## gaseous MoCl4(OH), name: tetrachloro(hydroxo)molybdenum
ωB97M-V//ωB97X-D3(BJ) results
Mo 4d character of the added electron's orbital in the geometry-optimised anion: 65 %
Cl 3p character of the added electron's orbital in the geometry-optimised anion: 32 %
r_rms of the extra electron's orbital in the relaxed anion: 1.7 Å

## the aqueous oxidation of the Si-Si bond of SiH(SiH3)2-SiH3 (a cluster model of silicon) by H2SO5, 3 further explicit waters, etchant at 1 mol/L, its parts already together, one-step oxidation
ωB97M-V/C-PCM//B3LYP-D4 results
remark: this method missed its lab check; probably too high, as this functional overestimates saddles with a long O-O bond
Gibbs energy of the transition state relative to the separated reactants (2 Si-O bonds form, Si-Si breaks, O-O breaks and 2 H transfers, 25 °C): 143.9 kJ/mol

## H at the coincidence interface of Cu(111) with Ru(0001), one solute atom per 0.72 nm², matched at 13:12 surface cells, rotated by 16.1°, Ru strained by -2.7% and -2.7%
r2SCAN meta-GGA results
remark: this method missed its lab check; an idealized interface, with no sites tried inside the Ru; the conductor would break within itself first
Rice-Wang embrittlement energy per solute atom, signed negative for embrittlers and positive for cohesion enhancers, solute ending up on the Cu fracture surface: -0.42 eV
W_sep(segregated) − W_sep(clean), solute on the Cu free surface: -0.09 J/m²

## bare Ru(0001), reaction MoCl4* → MoCl3* + Cl* (further dissociation; following MoCl5 → MoCl4* + Cl*; the grafted Mo is bonded to one Ru of the surface), 1.01 nm² cell
RPBE//r²SCAN+rVV10 results
remark: not checked against measurements
reaction energy to the product at the most stable site found: 0.22 eV

## diffusion of the Al vacancy along the coincidence interface of Al3Sc(111) with N-terminated WC-type TaN(0001), 1:4 lattice match, 0° rotation, strains of -1.6% and -1.6% in TaN
r2SCAN meta-GGA results
remark: this method missed its lab check; an idealized interface
migration energy along [101̄]: 1.11 eV
migration energy along [1̄21̄]: 1.11 eV
lowest activation energy for migration along the boundary minus that in the bulk: 0.06 eV
migration barrier in the easiest direction minus the bulk's, plus the segregation energy: -0.68 eV

## amorphous phase of In-Ga-Zn-O with 1:1:2 cation stoichiometry, Zn atom (neighbours O at 1.90, 2.03 and 2.03 Å; H at 1.68 Å; nearest metal In at 2.84 Å; 1.68 Å from the defect) at interstitial H (charge -1; as H on metal; nearest metals Zn at 1.7 Å, In at 2.0 Å, Zn at 2.5 Å, Ga at 3.1 Å and Zn at 3.1 Å)
LAK on r²SCAN geometries results
remark: such values missed their lab check; a learned potential made the glass; usually not the lowest form at this charge
zinc-67 quadrupolar coupling C_Q: -20.0 MHz
quadrupole asymmetry parameter η: 0.28

## bare Ru(0001) versus α-cristobalite SiO2(101) with 4.9 Si-H per nm², initial uptake of tricarbonyl(trimethylenemethane)ruthenium after the inhibitor (dimethylamino)trimethylsilane (100 Pa; a layer with a one-molecule gap in each cell wherever it stays), at 10 Pa precursor
transition-state theory on optB88-vdW//r²SCAN+rVV10 (no better than guessing on published processes) results
remark: r2SCAN+rVV10 missed its lab check on sticking probabilities; first steps on ideal surfaces, not a film's selectivity; this approach missed its lab check on selectivity; uptake on H-terminated cristobalite may be too high; uptake on Ru(0001) may be too high
log10 of the uptake rate on Ru(0001) over that on H-terminated cristobalite (150 °C): 18.9
log10 of the uptake rate on Ru(0001) over that on H-terminated cristobalite (250 °C): 15.9
log10 of the uptake rate on Ru(0001) over that on H-terminated cristobalite (350 °C): 13.8

## amorphous Al2O3 on amorphous InGaZnO4, O atom (bonded to 2 Ga at 1.78 to 1.93 Å and 1 Al at 1.92 Å; 2.7 Å from the defect's centre; 0.7 Å into the amorphous InGaZnO4 from the interface) at an O vacancy with added F (charge +1; 2.3 Å into the amorphous InGaZnO4 from the interface) in a stack
HSE06 ΔSCF results
remark: atoms' shifts narrowly missed their lab check; one small model of the interface
EB − ⟨EB⟩ for O 1s (average taken inside the amorphous InGaZnO₄ without the defect): 0.64 eV

## gaseous SnMe3I, name: iodotrimethyltin
CCSD(T)//ωB97X-D3(BJ) results
remark: not checked against measurements; probably a little low, as the bonds to iodine come out too short
VDE (anion): 1.85 eV

## bare tungsten(110), reaction Mo(NtBu)2(NMe2)2 → Mo(NtBu)2(NMe2)* + NMe2* (Mo(NtBu)2(NMe2)2 = bis(tert-butylimido)bis(dimethylamido)molybdenum) at a full inhibitor layer of bis(dimethylamino)dimethylsilane (bound by SiMe2(NMe2)2 → SiC4H12N* + C2H6N*; 1.3 per nm²), surface cell area 1.48 nm², p = 10 Pa
transition-state theory on optB88-vdW//r²SCAN+rVV10 results
remark: not checked against measurements; a product has no bond to the surface, and might desorb; the inhibitors move aside, over an unknown barrier; with estimated vibrations
log10 of the site-normalised net rate (s⁻¹) at 150 °C, parallel reactions not considered: -36.4
log10 of the site-normalised net rate (s⁻¹) at 250 °C, parallel reactions not considered: -30.7
log10 of the site-normalised net rate (s⁻¹) at 350 °C, parallel reactions not considered: -26.8

## bare TiN(100), reaction WOCl4 → WOCl3* + Cl*, 1.16 nm² cell
r²SCAN+rVV10 results
dTS(W–Cl) of the bond cleaved in the reaction: 3.51 Å
lower limit of the transition-state imaginary frequency: 52 1/cm
zero-point correction to the activation energy measured from the separated reactants: 0.02 eV

## tetragonal (P42/nmc) Hf0.5Zr0.5O2 with Ho on 6.25% of the cation sites and compensating vacancies on 1.56% of the O sites, stress-free, one quasi-random Hf15Zr15Ho2O63 cell
r²SCAN+rVV10 results
effective coordination number of Ho: 7.7
mean Ho bond length: 2.315 Å
effective coordination number of Hf: 6.6
mean Hf bond length: 2.138 Å
effective coordination number of Zr: 6.9
mean Zr bond length: 2.162 Å